DFT results

[r²SCAN (our DFT code, on a learned potential's structure, lead ang: 28, mesh ang: 28, transmission mesh ang: 180)] C-doped Ru (101̄4) GB (interstitial site 1): specific resistance = 0.661 fΩ m²
[r²SCAN (CP2K, on a learned potential's structure, mesh ang: 28, transmission mesh ang: 130)] Ru(101̄1) GB with O_Ru at the expanded site: specific resistance = 1.039 fΩ m²
[r²SCAN (our DFT code, on a learned potential's structure, lead ang: 28, mesh ang: 28, transmission mesh ang: 180)] a (10-11) grain boundary in Ru: specific resistance = 0.269 fΩ m²
[r²SCAN (CP2K, on a learned potential's structure, mesh ang: 28, transmission mesh ang: 130)] Σ17(410) Cu grain boundary doped interstitially with C at position 3: specific resistance = 0.519 fΩ m²
[LDA (CP2K, on a learned potential's structure, grid ry: 600, mesh ang: 28, transmission mesh ang: 130)] Σ9(221) grain boundary in Cu with O at interstitial site 1: specific resistance = 0.796 fΩ m²
[r²SCAN (our DFT code, on a learned potential's structure, cutoff ev: 550, lead ang: 30, mesh ang: 40, transmission mesh ang: 220)] Σ5(310) grain boundary in Cu (structure 2): specific resistance = 0.206 fΩ m²
[r²SCAN (CP2K, on a learned potential's structure, mesh ang: 28, transmission mesh ang: 130)] a Σ5(310) grain boundary in Mo: specific resistance = 0.629 fΩ m²
[r²SCAN (our DFT code, on a learned potential's structure, mesh ang: 28, transmission mesh ang: 130)] Σ5(310) grain boundary of Cu doped interstitially with S at site 1: specific resistance = 0.92 fΩ m²
[r²SCAN (our DFT code, on a learned potential's structure, mesh ang: 28, transmission mesh ang: 130)] Σ27(552) grain boundary in Mo (second configuration) with C at interstitial site 2 and substitutional C at the loose site: specific resistance = 1.058 fΩ m²
[r²SCAN (our DFT code, on a learned potential's structure)] Σ5(210) GB of Mo (2-fold cell) with O and S co-segregated to interstitial positions 1 and 2, respectively, and the large-volume Mo site vacant: specific resistance = 1.157 fΩ m²